First-principles data

When Pd3Sb2Se2 in C2/m, no. 12 is calculated with r2SCAN, the ΔHf is -0.36 eV per atom.
We ran HSE06 on cotunnite-type barium hydride and found that its calculated smallest direct gap is 4.43 eV and its calculated band gap with SOC is 3.84 eV.
We ran r2SCAN on PdP2O6 in Pmna, no. 53 and found that its electron DOS effective mass is 9.3 mₑ, its effective density of states for electrons at T = 300 K is 7.1e+20 cm^-3, its E_CB2 − E_CB1 is 0.00 eV, its effective hole mass is 6.7 mₑ, its hole DOS effective mass is 12 mₑ and its effective density of states at the valence band edge at 300 K is 1.1e+21 cm^-3.
We ran r2SCAN+U+rVV10 on BaAgCuCl5 in C2/c and found that its Cl 3p orbital occupancy per atom is 5.6 and its Cl 3p-band center vs. EF (occupied states) is -3.04 eV.